DFT results

- Rb₃Cu₂O₅ [Cmcm]: r2SCANh computed E_g 2.1 eV
- AlRuO₃ [C2/c]: r²SCAN computed E_g 0.0 eV
- Mg3TaO5 [P3]: r²SCAN computed E_g 2.1 eV
- KBa₅Ni₆O₁₈ [P6̄2m]: r²SCAN computed E_g 0.0 eV
- LiCa₆Ni₃O₁₂ [R3̄]: r²SCAN computed E_g 0.6 eV
- BiPd₂ZrS₆ [P2₁/c]: r2SCAN+rVV10 computed E_g 0.4 eV
- Li₂SnTe₃ [Cmc2₁]: G0W0 with spin-orbit coupling computed E_g 1.9 eV
- tetragonal LiYO₂ [I4₁/amd]: HSE computed E_g 5.9 eV
- Y₂AgNiO₅ [Pna2₁]: r2SCAN+U computed E_g 0.7 eV
- ScRuSn₂ [Cmcm]: r²SCAN computed E_g 0.0 eV
- CdSnSb₂ [I4̄2d]: r2SCAN+rVV10 computed E_g 0.0 eV
- Ho₂Te₅O₁₃ [P1̄]: HSE (remark: 4f levels left out) computed E_g 4.2 eV
- Li₂CrNbO₄ [P6₃/mmc]: r²SCAN computed E_g 1.8 eV
- Ag₃B₇O₁₃Cl [F4̄3c]: HSE computed E_g 1.9 eV
- Al₂VO₄ [I4̄2d]: r2SCAN+U computed E_g 1.7 eV
- Au₂RuO₆ [I4/mmm]: r²SCAN computed E_g 0.5 eV
- Mg₃Sc₂Si₃O₁₂ [Ia3̄d]: GW (G0W0 from r2SCAN) computed E_g 7.7 eV
- BrF₅ [P2₁/c]: r2SCAN+rVV10 computed E_g 4.2 eV
- Ca₃YTiNb₃O₁₂ [Pc]: r²SCAN computed E_g 0.0 eV
- LiPN₂ [Pca2₁]: HSE computed E_g 5.6 eV
- NaPb3PmO5 [P-1]: r²SCAN (remark: 4f levels left out) computed E_g 2.9 eV
- Ta₂MoO₇ [Pnna]: r2SCAN+U+rVV10 computed E_g 1.2 eV
- CrSeBr [Pmmn]: HSE computed E_g 1.1 eV
- BaMgS2 [Pnma]: HSE computed E_g 2.9 eV